Computed values

boron arsenide (F-43m), (111) face, 19.3 Å slab, cut between atomic planes 2.07 Å apart, with B outermost on one side and As on the other, reconstructed in a cell of 3.38 × 5.86 Å, on the side cut with B outermost, for the As atom 1.33 Å below the outermost atom by DFT (r2SCAN) (remark: may depend on the slab's thickness) → net Bader charge -0.11 e, shortest As-B interatomic distance 2.085 Å
calcium fluoride (Fm-3m), (100) face, fluorite-type structure, 16.3 Å slab, with a stepped cut in a cell of 3.84 × 7.69 Å, for the F atom 2.47 Å below the outermost atom by DFT (r2SCAN) (remark: may depend on the slab's thickness) → net Bader charge -0.85 e, shortest F-Ca interatomic distance 2.322 Å